DFT results

crystal & symmetry & case & theory & remark & result & experimental value \\
\hline
NiFe & C2/m & (100) surface, 4.1 Å film & PBE & - & magnetization M 1.76 μ_B/atom & - \\
ZrTiSi2 & Pmn21 & (010) surface, 6.8 Å film & r2SCAN & - & E$_{vac}$ − E$_{F}$ 2.60 eV & - \\
Ge$_{4}$Te$_{3}$Se & - & ultrathin sheet & vdW-DF-cx & doubtful: it includes the strain energy of another functional's geometry & enthalpy of mixing from the two-dimensional end members GeSe and GeTe of the same structure type 9.729 meV atom⁻¹ & - \\
Al$_{2}$CuNi & P4/mmm, No. 123 & (110)-oriented surface, 8.3 Å film & r2SCAN & doubtful: it includes the strain energy of another functional's geometry & surface formation energy 1.54 J/m^2 & - \\
molybdic oxide-II & P2$_{1}$/m, No. 11 & ultrathin sheet, 1 layer & WC & doubtful: it includes the strain energy of another functional's geometry & formation energy per atom -1.94 eV/atom & - \\
AlB2-type tantalum diboride & P6/mmm, No. 191 & O$_{\mathrm{i}}$[0] defect, 24-atom cell & optB88-vdW & - & near-Fermi-level density of states (DOS, window half-width ≈ 0.4 eV) 0.280 states/eV per atom & - \\
InCo$_{4}$Fe$_{3}$ & Pmmm, No. 47 & - & PBEsol & - & formation energy per atom 0.06 eV/atom & - \\
TaNb3Ge2Se2 & C2 & - & WC & - & formation energy per atom -0.48 eV/atom & - \\
HgCd$_{4}$S$_{5}$ & R3m, No. 160 & - & r2SCAN & - & calculated lowest direct bandgap 0.929 eV & - \\
1T-platinum ditelluride & - & O$_{\mathrm{i}}$[0] defect, 27-atom cell & PBE & - & near-Fermi-level density of states (DOS, window half-width ≈ 0.4 eV) 0.347 states/eV per atom & - \\
InTi$_{3}$N$_{4}$ & Pm$\bar{3}$m, No. 221 & v$_{\mathrm{N}}$[0] defect (next to 2 In and 4 Ti), 32-atom cell, from the pure elements & PBEsol & - & ΔE$_{f}$ 1.25 eV & - \\
HfZrTi2Se8 & Pm & neutral Hf-on-Ti antisite (site 2 of 2), 24-atom cell & PBE & - & calculated widest gap in the density of states around E$_{F}$ 0.363 eV; calculated energy separation between the highest filled and lowest empty states 0.363 eV & - \\
Sn$_{4}$CuAu$_{3}$ & P$\bar{3}$m1, No. 164 & As$_{\mathrm{Sn}}$ defect (next to 3 Au and 3 Cu), 1 in 16 & r2SCAN & - & near-Fermi-level density of states (DOS, window half-width ≈ 0.4 eV) 0.331 states/eV per atom & - \\
Mo$_{3}$PtSe$_{8}$ & Pmm2, No. 25 & - & rVV10 & - & crystallographic density D$_{x}$ 7.080 g/cm³; average nearest-neighbor distance ⟨d$_{NN}$⟩ 2.577 angstrom; cell length a 3.387 angstrom; lattice parameter b 13.06 angstrom; c lattice constant 5.911 angstrom; mean interatomic distance between selenium and its 3 nearest neighbouring atoms 2.594 angstrom & - \\
Hg3AsSe3SI & P63mc & sheet, 2 layers & HSE06@PBE & - & calculated VBM–CBM gap 2.08 eV & - \\
elemental mercury & - & slab cut parallel to the (101) plane, about 12 Å thick & PBEsol & - & E$_{vac}$ − E$_{F}$ 4.54 eV & - \\
Ta$_{2}$ZrSi$_{6}$ & C222, No. 21 & - & RPBE & doubtful: it includes the strain energy of another functional's geometry & formation energy per atom -0.47 eV/atom & - \\
Ru2CoNi & Pmmm & - & MACE-MPA-0 (machine-learned potential) & - & mean atomic volume 12.4 Å^3/atom & - \\
SrBaSi$_{4}$ & I$\bar{4}$m2, No. 119 & (100)-oriented surface, 4.5 Å film & vdW-DF-cx & - & near-Fermi-level density of states (DOS, window half-width ≈ 0.2 eV) 0.526 states/eV per atom & - \\
B2 FeCo & - & (110)-oriented surface, 8.0 Å film & PBEsol & - & magnetization M 2.27 μ_B/atom & - \\
wurtzite indium(III) antimonide & P6$_{3}$mc, No. 186 & (11$\bar{2}$0)-oriented surface, 7.0 Å film & PBEsol & - & ionization potential (IP) 4.84 eV & InSb (F-43m): ionisation energy 4.8 eV (sum of gap and electron affinity) \\
PtSeTe & P3m1 & (11-20) surface, 7.8 Å film & PBE & - & average nearest-neighbor distance ⟨d$_{NN}$⟩ 2.535 angstrom; z$_{max}$ − z$_{min}$ of the slab's atomic positions 6.242 angstrom; smallest interatomic separation 2.441 angstrom & - \\
In$_{3}$Ni$_{2}$ & - & slab cut parallel to the (0001) plane, about 11 Å thick, with Al for the outermost In & PBEsol & - & E$_{vac}$ − E$_{F}$ 4.42 eV & - \\
cuprite (dicopper oxide) & - & (111)-oriented surface, 9.8 Å film & HSEsol & - & EA 3.88 eV & Cu2O (Pn-3m): electron affinity 3.1 eV (approximate value) \\
Ir4Pt & I4/m & (110) surface, 8.6 Å film & PET-MAD-S 1.6 (machine-learned potential) & - & surface formation energy 3.08 J/m^2 & - \\
PdTa$_{2}$S$_{6}$ & C2/m, No. 12 & ultrathin sheet, 2 layers & PBE+D3(BJ) & - & E$_{vac}$ − E$_{F}$ 5.48 eV & - \\
Ga$_{2}$AlIn$_{3}$As$_{3}$Sb$_{3}$ & P31m, No. 157 & - & PBE & doubtful: it includes the strain energy of another functional's geometry & formation energy per atom -0.14 eV/atom & - \\
FeMnSe$_{2}$ & P$\bar{4}$m2, No. 115 & ultrathin sheet, 4 layers & rev-vdW-DF2 & - & average nearest-neighbor distance ⟨d$_{NN}$⟩ 2.363 angstrom; separation of the outermost nuclei along the surface normal 20.34 angstrom; average interlayer distance d 5.743 angstrom & - \\
GaInP$_{2}$ & R$\bar{3}$m, No. 166 & v$_{\mathrm{In}}$[0] defect, 28-atom cell, from the pure elements & r2SCAN+D3(BJ) & - & ΔE$_{f}$ 2.23 eV & - \\
Zn$_{3}$MgTe$_{4}$ & Pmm2, No. 25 & Cd$_{\mathrm{Zn}}$ defect (site 2 of 2), 1 in 12 & r2SCAN+rVV10 & doubtful: it includes the strain energy of another functional's geometry & energy of substitution 0.08 eV & - \\
InGaPSb & Pm & - & MACE-MPA-0 (machine-learned potential) & - & In$_{2}$PSb–Ga$_{2}$PSb mixing energy (R3m endmembers as reference) 11.31 meV atom⁻¹ & - \\
CuBa$_{2}$O$_{3}$ & Immm, No. 71 & (010)-oriented surface, 8.2 Å film & PBEsol & - & EA 2.45 eV & - \\